Computed values

| Formula | Symmetry | System | Functional | Remark | Surface energy [J/m2] |
|---|---|---|---|---|---|
| orthorhombic Sr-Pb compound Sr2Pb | Pnma | (001)-oriented surface, 10.1-Å-thick slab | HSE06 | doubtful: it includes the strain energy of another functional's geometry | 0.54 |
| Ti5RhPd4 | P4/mmm | (110) surface, 8.0 Å film | r²SCAN | - | 1.97 |
| hexagonal CmCl3 | P63/m | (0001)-oriented surface, 6.2-Å-thick slab | PBEsol+U | - | 0.45 |
| tetragonal Pd-In compound Pd8In | I4/mmm | (110)-oriented surface, 17.6-Å-thick slab | PET-OMAD-S (machine-learned potential) | - | 1.76 |